Calculated properties

compound & case & theory & remark & result \\
\hline
AlMe2(OiPr) adsorbed on bare GaAs(110) & coverage 0.74 per nm², intact & rev-vdW-DF2//r²SCAN+rVV10 & the same calculation in r2SCAN+rVV10 missed its lab check; counts from the monomer, though the vapour can be largely dimers & adsorption energy (negative if bound) -1.45 eV \\
gaseous AlCl(NMe2)2 & name: chlorobis(dimethylamido)aluminium & G0W0@ωB97X-D3(BJ)//ωB97X-D3(BJ) & not checked against measurements & binding energy of occupied level 2 (counted from the highest, with levels of like energy grouped) 9.1 eV; binding energy of occupied level 3 (counted from the highest, with levels of like energy grouped) 11.6 eV; binding energy of occupied level 4 (counted from the highest, with levels of like energy grouped) 11.9 eV; binding energy of occupied level 5 (counted from the highest, with levels of like energy grouped) 12.0 eV; binding energy of occupied level 6 (counted from the highest, with levels of like energy grouped) 12.4 eV; binding energy of occupied level 7 (counted from the highest, with levels of like energy grouped) 13.2 eV \\